First-principles data

| Formula | System | Method | Remark | Stable charge state across the band gap of bixbyite In2O3 [e] |
|---|---|---|---|---|
| oxygen vacancy complexed with chlorine in the vicinity of the interface of amorphous Al2O3 with bixbyite-type In2O3(001) | d_int = 1.2 Å (in a-Al2O3, from interface #1) | HSE | one site in one model; shallow levels aren't counted | 1 |